Computed values

Q: What does PET-MAD-S 1.6 (machine-learned potential) give for Ir substituting for In in rock-salt InAs (Fm-3m) (1 in 16)?
A: The ΔE_sub is 0.24 eV.

Q: What does AM05 give for the point defect Rh_In in pyrochlore indium germanate (substitution level 1/8) (remark: doubtful: it includes the strain energy of another functional's geometry)?
A: The ΔE_sub is 4.06 eV.